First-principles data

W2CrSe4Te2 [P3m1], under 4 GPa by r²SCAN+rVV10 → volume 20.8 Å³ per atom